DFT results

Q: What does r2SCAN+SOC give for a neutral Al antisite on the Pt site (Al_Pt) (4-fold site) in La2Pt3Al4Sn (P-4m2, #115) (30-atom supercell)?
A: The average DOS within approximately ±0.4 eV of the Fermi level is 0.496 states/eV per atom.

Task: estimate the BEEF-vdW result for La2CuNiRu2Ge4 (C222, #21).
Answer: average DOS within approximately ±0.4 eV of the Fermi level 0.763 states/eV per atom and LaNiRuGe2–LaCuRuGe2 mixing energy (I-4m2 endmembers as reference) 0.864 meV/atom

Task: estimate the HSE06 result for LaSc2In3 (P4/mmm, #123).
Answer: average DOS within approximately ±0.4 eV of the Fermi level 0.514 states/eV per atom

Q: What does HISS give for LaRuRhAs2 (I-4m2, #119)?
A: The average DOS within approximately ±0.4 eV of the Fermi level is 0.342 states/eV per atom.